An O atom (bonded to 1 Ga and 2 Zn; 1.56 Å from the defect) at interstitial H (charge -1; as a hydroxyl; nearest metals Zn at 2.4 Å, Zn at 2.5 Å, Ga at 2.6 Å, Zn at 2.7 Å and Ga at 2.9 Å) in amorphous ternary oxide containing gallium and zinc in a mole ratio of 1 to 1 was studied in HSE06 on r2SCAN geometries (remark: such values missed their lab check; a learned potential made the glass; metals trap two of the electrons), where its C_Q (e²qQ/h) of ¹⁷O equals -3.03 MHz.
Within HSE06 on r2SCAN geometries, interstitial As at the 90° Shockley partial in Si [Fd-3m, No. 227] (Burgers vector 1/6⟨112⟩, line along ⟨110⟩, glide plane (111), core structure: glide set, with the single-period reconstruction, one defect per 15.4 Å of line) (remark: the same calculation in r2SCAN missed its lab check; the clean core has a lower form, which was corrected for) is found to have a binding energy to the dislocation in charge state 0 (positive = attractive) of 2.52 eV and a binding energy to the dislocation in charge state -1 (positive = attractive) of 2.65 eV.
The Hf-vacancy pair (Hf_Al–V_N) in wurtzite AlN [P63mc, No. 186] (net magnetization 2 μB (q = 0), 1 μB (q = -1)) was studied in r2SCAN meta-GGA (remark: this method missed its lab check), where its transition level ε(-/0) measured from the VBM equals 3.75 eV and its transition level ε(-/0) measured down from the CBM equals 1.16 eV.
Within rev-vdW-DF2, the band of the bend of OH bonded to three Zn (mixed with the bend of OH bonded to Mo and Zn; Mo-O stretch of OH bonded to Mo and Zn; the lower in wavenumber of 2 such; one mode per cell) at the reacting site after the step O-H* + MoO2Cl2 → O-MoO2Cl* + HCl on hydroxylated (0001) surface of wurtzite ZnO with 5.6 bridging OH groups per nm² (simulation cell of 1.1 nm²) (remark: not checked against measurements; the slab has an unscreened polarization field; the product may have lower forms) is found to have an out-of-plane IR intensity per cell of 1.7 km/mol.
the surface reaction HCN* → CH* + N* over η2-CuAl(001) (Al/Cu termination, b < c < a setting) was studied in rev-vdW-DF2 (remark: not checked against measurements), where its ΔE of reaction with adsorbates at infinite separation equals -0.06 eV.
The C-Zn pair (C_O–Zn_In) in bixbyite In2O3 (ground-state configuration in each charge state) was studied in HSE06 hybrid DFT (remark: not checked against measurements), where its ΔV_rel (q = +3, EF = EV) equals 12.6 Å³, its relaxation volume at charge +3, Fermi level at the bottom of the conduction band equals 30.4 Å³, its lowest (most negative or least positive) strain derivative of the formation energy among defect orientations, (001) biaxial tension, charge state +3, Fermi level at the valence band maximum equals -194 meV/%, its upper bound over defect orientations of the formation energy change per unit tensile biaxial strain in the (001) plane, charge +3, Fermi level at VBM equals -32 meV/%, its strain sensitivity of the defect formation energy under [110] uniaxial tensile stress, signed minimum over orientations (q = +3, Fermi level at VBM) equals -93 meV/% and its maximum strain derivative of the defect formation energy over orientations, uniaxial tension along [110], charge state +3, Fermi level at the VBM equals 8 meV/%.
Within rev-vdW-DF2, HI adsorbed on the Al-terminated Ni2Al3(10-11) surface (remark: some starts fell apart, so it may be short-lived) is found to have a d(I_ads–Al_surf), shortest of 2.92 Å and an I–H bond length in the adsorbate of 1.70 Å.
A surface Al atom (bonded to 4 O, and to Br of the adsorbate; 1.6 Å below the adsorbate-free surface's top heavy atom) beside reacted HBr (split into Br (on Al) and H (on O)) on hydroxylated α-Al2O3(0001) (5.1 terminal OH/nm², 5.1 bridging OH/nm²) (areal coverage of 0.73 per square nanometer) was studied in r2SCAN ΔSCF on r2SCAN+rVV10 geometries (remark: its lab check passed, but had no case like this; other products may be lower), where its Al 2p3/2 binding energy shift relative to the substrate peak equals 0.53 eV, its Al 2p3/2 initial-state shift vs. the substrate line equals 0.39 eV and its Al 2p3/2 core-level shift from the substrate line (final-state part only) equals 0.14 eV.
monoclinic (P21/c) HfO2 with Y on 3.12% of the cation sites and P on 3.12% of the cation sites (stress-free, one quasi-random Hf30YPO64 cell) was studied in r2SCAN+rVV10, where its effective coordination number of yttrium equals 6.7, its mean Y bond length equals 2.247 Å, its effective coordination number of hafnium equals 6.5, its mean Hf bond length equals 2.119 Å, its effective coordination number of phosphorus equals 4.0 and its mean P bond length equals 1.556 Å.
A Ga atom (neighbours O at 1.86, 1.88, 1.91, 1.96 and 2.04 Å; nearest metal In at 2.99 Å; 1.99 Å from the defect) at an O vacancy (charge +2; the missing O was bonded to 2 In and 1 Ga; nearest metals Ga at 2.0 Å, In at 2.0 Å, In at 2.5 Å, In at 3.4 Å and In at 3.4 Å) in amorphous In-Ga oxide (In:Ga = 2:1) was studied in r2SCAN meta-GGA (remark: such values missed their lab check; a learned potential made the glass), where its ⁷¹Ga QCC (C_Q) equals -16.2 MHz and its η (EFG) equals 0.55.
Within harmonic transition-state theory on RPBE//rev-vdW-DF2, the reaction (CH3)2NNH2* → N(CH3)2* + NH2* on Mo(110) precovered with 1.8 CH2CHCHCH2 per nm² (1.12 nm² cell) (remark: the layer has a lower arrangement that the search missed; any barrier to entering the layer is left out; may be too fast, as any rise to the separated fragments isn't counted) is found to have a log10 γ (reaction probability per gas-phase collision with the surface, no blocking by the layer, 300 °C) of -4.7.
Within r2SCAN+rVV10, the reaction PCl3(g) → PCl2* + Cl* (dissociative adsorption; the two halves go to facing atoms of two dimer rows) at whichever two nearby dimer atoms give the lowest path (bare Ge and bare Ge) on bare Ge(001)-2×1 surface (surface supercell of 2.56 nm²) is found to have a ZPE shift of the initial-state adsorption energy (before reaction) of 0.03 eV and a ΔZPE of reaction (separated reactants → product) of 0.02 eV.
Br at an interstitial site in Al3Sc [Pm-3m, No. 221] (most stable, Br replaces an Al atom and kicks it out, 9 Al and 4 Sc around Br, host Al displaced off lattice sites, Br chemical potential from Br2 molecules in the gas phase) was studied in r2SCAN meta-GGA (remark: not checked against measurements), where its energy of solution ΔE_sol (ZPE not included) equals 4.23 eV and its solution energy E_sol including zero-point energy equals 4.24 eV.
A surface Pt atom (bonded to 9 Pt, and to N and Hf of the adsorbate; 0.3 Å above the adsorbate-free surface's top heavy atom) beside the adsorbed product of the step Hf(NMe2)4 → Hf(NMe2)3* + NMe2* on pristine platinum (111) substrate (areal coverage of 0.94 per square nanometer) was studied in r2SCAN+rVV10 (remark: the program warned about the relaxation's electronic state; the product may have lower forms), where its smallest bonded Pt–Pt distance equals 2.76 Å, its longest Pt–Pt bond length equals 3.04 Å, its Pt–N bond length to the adsorbate equals 2.12 Å and its Pt–Hf bond length to the adsorbate equals 3.43 Å.
The band of the wag of SH2 bonded to Zn (mixed with the rock of SH2 bonded to Zn; the 2nd highest in wavenumber of 3 such; one mode per cell) at the reacting site after the step S-H* + MoO2Cl2 → S-MoO2Cl* + HCl on zinc-blende ZnS(110), with one H2S for each top Zn, a third of them split into SH and H (1.2 nm² cell) was studied in r2SCAN+rVV10 (remark: the product may have lower forms), where its harmonic vibrational frequency equals 546 cm⁻¹ and its ν̃_harm with H replaced by ²H equals 396 cm⁻¹.
Within r2SCAN meta-GGA, a Zn atom (neighbours O at 1.95, 1.96 and 1.97 Å; nearest metal Ga at 2.68 Å; 4.86 Å from the defect) at an O vacancy holding one H (charge 0; as H on metal; the missing O was bonded to 1 Ga and 2 Zn; nearest metals Zn at 1.8 Å, Zn at 2.1 Å, Zn at 2.7 Å, Ga at 2.7 Å and Zn at 2.8 Å) in amorphous Ga-Zn oxide (Ga:Zn = 1:5) (remark: a learned potential made the glass; this form is never the stable one in HSE06) is found to have a Ns↑ − Ns↓ in the atom's PAW sphere of 0.057 electrons, a np↑ − np↓ within the atomic PAW sphere of 0.052 electrons and a d-projected spin population within the atomic PAW sphere of 0.006 electrons.